DFT results

Task: estimate the r2SCAN+rVV10 result for the (10-11) surface of CuGaSn [R-3m] (11.0 Å film).
Answer: workfunction 4.45 eV

Task: estimate the r2SCAN result for Ga₂NP [Cm] (remark: doubtful: the gap is so narrow that the bands may be crossed or inverted).
Answer: calculated band gap E_g 0.14 eV

Task: estimate the r2SCAN+rVV10 result for a Cd(Ag) center in silver aluminum telluride [I4̄2d] (1 in every 8 substituted) (remark: doubtful: it includes the strain energy of another functional's geometry).
Answer: substitutional energy 0.97 eV

Task: estimate the r2SCAN result for a (010) film of Pt5In (about 8 Å thick ({110} on the underlying cubic axes), with Pd for the outermost Pt).
Answer: workfunction 4.70 eV

Q: What does HLE16 give for the (010) Hg₂CdS₃ surface [Cc] (6.2 Å thick film)?
A: The calculated band gap E_g is 2.04 eV.

Task: estimate the PET-MAD-S 1.6 (machine-learned potential) result for the (10-10) surface of MgLaIr2Ge2 [P-3m1] (15.0 Å film).
Answer: E_surf 1.79 J m-2

Q: What does rev-vdW-DF2 give for a 2D sheet of SnVS₂Se₂ [Pm] (1 monolayer)?
A: The ΔH_f is -0.48 eV atom⁻¹.

Q: What does r2SCAN+rVV10 give for Nb₄TiTaGe₄ [P4/m]?
A: The mean density of states in a window of roughly ±0.4 eV centred on E_F is 0.474 states/eV per atom.

Task: estimate the r2SCAN+rVV10 result for the (001) iron disilicide surface [P4/mmm] (20.4 Å thick film).
Answer: mean density of states in a window of roughly ±0.2 eV centred on E_F 0.372 states/eV per atom

Q: What does HSE06 give for Au₃Pd₉La₆SiSb₁₁ [C222]?
A: The mean density of states in a window of roughly ±0.4 eV centred on E_F is 0.288 states/eV per atom.

Task: estimate the mBEEF result for a vanadium-on-tantalum substitution in AlPd₅Ta [P4/mmm] (1 in every 4 substituted).
Answer: mean density of states in a window of roughly ±0.4 eV centred on E_F 0.176 states/eV per atom, spin polarization around the Fermi energy 25.97 %, net magnetic moment of the simulation cell (spin only) 1.966 μB and largest local spin magnetic moment μ_spin 2.008 μB

Q: What does OFR2 give for HfTaW2Si2 [Fmm2] (remark: doubtful: it includes the strain energy of another functional's geometry)?
A: The ΔH_f is -0.36 eV atom⁻¹.

Task: estimate the HSE06 result for LaRuSn3 [I4mm].
Answer: mean density of states in a window of roughly ±0.4 eV centred on E_F 0.332 states/eV per atom

Q: What does r2SCAN give for Sn₆AgAu₂Pd₃ [C2/m]?
A: The mean density of states in a window of roughly ±0.4 eV centred on E_F is 0.329 states/eV per atom.

Task: estimate the r2SCAN result for a Fe(V) center in vanadium monoselenide [Cmcm] (1 in every 16 substituted).
Answer: unit-cell parameter a 3.830 angstrom, lattice parameter b 6.388 angstrom, cell parameter along the c axis 6.024 angstrom, avg. dopant–NN distance (6 neighbors) 2.638 angstrom and volume change per atom -0.132 %

Q: What does PET-OMat-S (machine-learned potential) give for Li₃Pt₃Ca₅Sr [Cm]?
A: The polycrystalline shear modulus in the Voigt-Reuss-Hill approximation is 13.41 GPa, the Young's modulus (Voigt–Reuss–Hill average) is 33.93 GPa, the highest zone-center phonon frequency of the computed cell is 436.7 cm-1, the alloy formation enthalpy from the R3m parent compounds Sr₂PtLi and Ca₂PtLi is 1.672 meV per atom, the Poisson's ratio (Hill) is 0.265 and the longitudinal sound speed in the polycrystalline material is 3.109 km/s.

Task: estimate the PBEsol result for the (100) surface of In5P4As [I-4] (14.0 Å film).
Answer: E_surf 0.87 J m-2

Task: estimate the PBEsol result for the (110) NiPt₂CoFe₂ surface [P4mm] (3.7 Å thick film).
Answer: mean density of states in a window of roughly ±0.2 eV centred on E_F 1.074 states/eV per atom, spin polarization around the Fermi energy -59.03 % and largest local spin magnetic moment μ_spin 3.117 μB

Q: What does HSE06 give for the (100) Ni₂FeNb surface [I4/mmm] (9.0 Å thick film)?
A: The calculated band gap E_g is 0.00 eV.

Q: What does PBEsol give for AlIn₂ScN₄ [Pm]?
A: The V/N is 13.8 Å^3/atom.

Q: What does MS1 give for a Bi(Sn) center (next to 3 Ge and 1 Si) in ordered Si₀.₅Ge₀.₂₅Sn₀.₂₅ [P3m1] (1 in every 12 substituted) (remark: doubtful: it includes the strain energy of another functional's geometry)?
A: The substitutional energy is 1.11 eV.

Task: estimate the r2SCAN+rVV10 result for Hg substituting for Ga in Cu2Ga2S3Te [C2] (1 in 8) (remark: doubtful: it includes the strain energy of another functional's geometry).
Answer: substitutional energy 1.63 eV

Q: What does PBEsol give for a N(O) center (next to 4 Nd) in neodymium ruthenate [I4₁/amd] (1 in every 28 substituted)?
A: The mean density of states in a window of roughly ±0.4 eV centred on E_F is 1.600 states/eV per atom, the spin polarization around the Fermi energy is 60.70 %, the net magnetic moment of the simulation cell (spin only) is 20.74 μB and the largest local spin magnetic moment μ_spin is 2.772 μB.

Task: estimate the LDA result for Cd substituting for In (site 2 of 2) in In4Al3Sb7 [Imm2] (1 in 8).
Answer: substitutional energy 0.56 eV